{"compound": "tetragonal AlPt3", "space_group": "P4/mbm, #127", "system": "bismuth atom occupying an aluminum lattice site, 1 in 8", "method": "HSE06", "substitution energy E_sub [eV]": 2.90}